First-principles data

We ran optB88-vdW//rev-vdW-DF2 on detachment of the C(CH₂CH₃)CCHCHCH ring from Ru(cyclo[C(CH₂CH₃)CCHCHCH])* on Ru(10-15), with both the ring and Ru remaining adsorbed (remark: this method puts whole depositions too far uphill) and found that its reaction energy with each species adsorbed separately is 0.11 eV. When the band of the O-H stretch of OH bonded to Ge (3 modes per cell) at the reacting site before the step O-H* + MoO2Cl2 → O-MoO2Cl* + HCl on germanium (100)-(2×1) surface with one OH group and one hydrogen atom per dimer and the groups lined up on one side of the row (1.3 nm² surface cell) is calculated with rev-vdW-DF2, the bond length averaged over the stretching bonds is 0.976 angstrom. When the reaction Si-N + H2 → Si-H + H-N of one molecule with one Si-N bond in SiN:H (amorphous, H content 20 at.%, model Si₄₄N₆₂H₂₆) (after reaction at one 1.88 Å bond chosen for a low-lying TS, a site with 4 N neighbors on the attacked Si and 3 Si on the leaving N, at 119° and 129° to the bond) is calculated with r2SCAN+rVV10 (remark: the glass is a bond-switching model), the q_Bader(attacked Si) is 3.02 e, the q_Bader(leaving N) is -2.00 e, the Bader charge q of the attacking H from the incoming molecule is -0.68 e and the Bader effective charge of the H atom that undergoes transfer is 0.44 e. We ran PBE0-D3(BJ)//ωB97X-D3(BJ) on the gas-phase dissociation SiH2(OEt) → SiH2 + OEt (remark: not checked against measurements; a structure keeps a stray imaginary mode) and found that its BDE at 0 K is 3.70 eV. When PdSi [No. 62] (stoichiometric compound) is calculated with RPBE + transition-state theory with r2SCAN vibrations (remark: the same calculation in r2SCAN missed its lab check on diffusion in compounds; a lower path may exist), the diffusion activation energy Q of Si in the c direction at 300 °C (net atomic transport, not tracer) is 1.77 eV, the log₁₀ of the c-axis Si diffusivity for net mass transport (not the tracer diffusivity) in cm²/s at 100 °C is -25.1, the log₁₀ of the c-axis Si diffusivity for net mass transport (not the tracer diffusivity) in cm²/s at 300 °C is -16.8 and the log₁₀ of the c-axis Si diffusivity for net mass transport (not the tracer diffusivity) in cm²/s at 400 °C is -14.4. When an O atom (neighbours In at 2.08 Å (which has 6 O), In at 2.22 Å (6 O), Zn at 2.25 Å (5 O), In at 2.27 Å (6 O)) in amorphous indium-zinc oxide (5:1 In:Zn) (quenched structure 2, no defects) is calculated with r2SCAN ΔSCF (remark: not checked against measurements; a learned potential made the glass), the XPS chemical shift ΔE_b of the O 1s level relative to its mean in the defect-free film is -0.40 eV. When a Ga atom (bonded to 4 O; 3.85 Å from the defect) at interstitial H (charge +1; as a hydroxyl; nearest metals In at 2.6 Å, Ga at 2.6 Å, In at 2.8 Å, In at 3.1 Å and In at 3.1 Å) in a-In–Ga–Zn–O with cation ratio In:Ga:Zn = 3:2:1 is calculated with HSE06 on r2SCAN geometries (remark: such values missed their lab check; a learned potential made the glass; includes a lasting rearrangement of the glass), the nuclear quadrupole coupling constant C_Q of ⁷¹Ga is 32.8 MHz. When TaF₅(ads) on clean Co(0001) (undissociated, 1.19 molecules/nm²) is calculated with rev-vdW-DF2 (remark: the same calculation in r2SCAN+rVV10 missed its lab check; counts from the monomer, though the vapour can be largely dimers), the adsorption energy, defined as E(adsorbate/surface) − E(surface) − E(free adsorbate) is -0.62 eV. We ran r²SCAN on an O atom (of a hydroxyl; neighbours Zn at 2.02 Å (which has 4 O), Zn at 2.13 Å (5 O), In at 2.24 Å (6 O); H at 0.982 Å; 0.98 Å from the defect) at interstitial H (charge +1; as a hydroxyl; nearest metals Zn at 2.3 Å, In at 2.6 Å, In at 2.6 Å, Zn at 2.6 Å and In at 2.9 Å) in amorphous indium-zinc oxide (2:1 In:Zn) (remark: not checked against measurements; a learned potential made the glass; without the cell's charged background, about 0.2 eV higher per unit of positive charge; with the core hole its sign may differ) and found that its ΔE_B(O 1s, initial state) with respect to the pristine-film O average is 0.88 eV and its ΔE_B(O 1s, initial state) with respect to the same site in the defect-free cell is 0.97 eV. When the gas-phase reaction Si(CH3)2(N(CH3)2)2 + Si(O)(OSiH3)3 → Si(CH2)(CH3)(N(CH3)2)2 + Si(OH)(OSiH3)3 (second reactant: a molecular model of a non-bridging oxygen, which is an Si-O radical; surface modeled: silica) is calculated with ωB97X-D3(BJ), the reaction entropy ΔS_r (298 K, 1 bar) is 2.5 J/(mol K) and the zero-point energy correction to the reaction enthalpy is -4.4 kJ/mol. We ran optB88-vdW//rev-vdW-DF2 on splitting of chemisorbed SiH₂F₂ into adsorbed SiH₂F and a fluorine adatom on Si-terminated WSi₂(112) with the tetragonal structure (remark: not checked against measurements) and found that its reaction energy with each species adsorbed separately is -0.95 eV. When a Si atom (bonded to 4 O at 1.59 to 1.69 Å; 5.5 Å from the defect's centre; 1.2 Å into the amorphous SiO2 from the interface) at interstitial H (charge +1; 0.4 Å into the amorphous SiO2 from the interface) in a stack of m-HfO₂(001) on a-SiO₂ is calculated with HSE (remark: one small model of the interface), the q_IAO(Si) in the ground state is 1.80 e. We ran rev-vdW-DF2 on cyclo[CH₂CH₂CH₂CH₂CH₂CH₂CHCH]* → cyclo[CH₂CH₂CH₂CHCH₂CH₂CHCH]* + H* on Ir(111) (remark: not checked against measurements) and found that its reaction energy with each species adsorbed separately is -0.03 eV. We ran B3LYP-D4/C-PCM on the transition state in the aqueous cleavage of the Mo-O bond of MoO2(OH)-OMoO2OH (a cluster model of MoO3) by acid hydrolysis with H3O⁺ (3 further explicit waters, etchant at 1 mol/L, hydrolysis; at this point: Mo-O breaks) and found that its interatomic distance r(Mo-O) for the bond to the departing group is 3.052 angstrom and its absolute value of the imaginary frequency is 52 cm⁻¹. When the reaction O-H* + Hf(NEtMe)4 → O-Hf(NEtMe)3* + HNEtMe (first ligand exchange) on hydroxylated monoclinic HfO₂(-111) with 2.3×10¹⁴ cm⁻² terminal and 2.3×10¹⁴ cm⁻² bridging OH groups (1.31 nm² supercell) is calculated with RPBE//r2SCAN+rVV10 (remark: not checked against measurements), the binding energy before reaction (negative if bound) is 1.52 eV, the reaction energy from separated reactants to separated products is -0.54 eV, the reaction energy at the most stable site found, from separated reactants to separated products is -0.60 eV and the energy change from separated reactants to products still adsorbed on the surface is 0.87 eV. When an isolated system of one neutral tellurium atom and one neutral platinum atom (lowest-energy electronic solution found, vs. two non-interacting atoms) is calculated with scalar-relativistic PBE0 (remark: not checked against measurements; lacks spin-orbit coupling, which matters here), the pair potential V(r) at r = 2 Å is -1.371 eV and the pair potential V(r) at r = 2.2 Å is -3.273 eV.